DFT results

Crystal, Symmetry, Method, ρ_calc [g/cm3], Decomposition energy (negative if stable) [meV atom⁻¹], E_coh [eV/atom], D(EF) [per eV per atom]
Sc2MoO5, P63/mmc, r2SCAN, 4.78, 222, 6.47, 0.21